Simulation summary

Crystal; Case; Functional; TS bond length of the new Al-O bond [Å]; TS bond length of the new H-O bond [Å]; TS bond length of the new H-N bond [Å]; Transition-state O-H bond length, shorter of the two bonds broken [Å]; Transition-state O-H bond length, longer of the two bonds broken [Å]; Saddle-point distance R(Al···N) of the bond broken in the reaction [Å]
α-cristobalite SiO2(101) with a single-silanol density of 4.9 nm⁻²; "reaction O-Al(NMe2)2* + H2O → O-Al(NMe2)(OH)* + HNMe2 (co-reactant's ligand exchange; following O-H* + Al(NMe2)3 → O-Al(NMe2)2* + HNMe2; the grafted Al is bonded to one O and one OH of the surface), calculated in a cell of 1.63 square nanometers"; r²SCAN+rVV10; 1.86; 1.68; 1.51; 1.00; 1.10; 1.86